Calculations on Au3Cu in Pmmn with HSE06 yield a density of states within about 0.2 eV of the Fermi energy of 0.237 states/eV per atom.
Calculations on Sc3Ru2Ga in P4/mmm (under biaxial strain of -1% in the (001) plane) with TM yield a density of states within about 0.2 eV of the Fermi energy of 0.489 states/eV per atom, an elastic strain energy of 2.443 meV/atom and a mean in-plane stress (negative in compression) of -2.264 GPa.
With PBEsol, we obtain for Mg4Pt2GaPb in P-6m2 (on the lattice of Mg4Pt2GaGe) a density of states within about 0.2 eV of the Fermi energy of 0.163 states/eV per atom.
With TM, we obtain for BaMgAu in P-62m (remark: doubtful: the cells may differ in a second way, such as a distortion that only some of them made, so their differences needn't come from the stated change) a density of states within about 0.2 eV of the Fermi energy of 0.785 states/eV per atom.
Calculations on Cu4NiCd in P4/mmm with PBEsol+SOC yield a density of states within about 0.2 eV of the Fermi energy of 0.368 states/eV per atom.
Calculations on CeFeSi in P4/nmm (under biaxial strain of +2.25% in the (001) plane) with PBEsol (remark: doubtful) yield a density of states within about 0.2 eV of the Fermi energy of 1.824 states/eV per atom.
Calculations on Ba2CuO2F2 in I4/mmm (at p = 4 GPa) with PBEsol yield a density of states within about 0.2 eV of the Fermi energy of 0.103 states/eV per atom.
Calculations on cubic Laves phase TiCo2 with PBEsol yield a density of states within about 0.2 eV of the Fermi energy of 1.377 states/eV per atom.
Calculations on MoCr2C in Cmcm (+1.5% axial strain along [100] at fixed cross-section) with PBEsol yield a density of states within about 0.2 eV of the Fermi energy of 0.731 states/eV per atom, an elastic strain energy of 3.611 meV/atom and a uniaxial stress (tension positive) of 7.667 GPa.
Calculations on TiSe2 in R-3m with LDA yield a density of states within about 0.2 eV of the Fermi energy of 0.312 states/eV per atom and a mean carrier speed at the Fermi energy of 3.730 10⁵ m/s.
With HSE06, we obtain for La3LuBiSb3 in Amm2 (under biaxial strain of +0.75% in the (001) plane) a density of states within about 0.2 eV of the Fermi energy of 0.072 states/eV per atom.
With SCAN, we obtain for RuNiCu in Imm2 (at p = 7.5 GPa) a density of states within about 0.2 eV of the Fermi energy of 1.291 states/eV per atom and a mean carrier speed at the Fermi energy of 2.273 10⁵ m/s.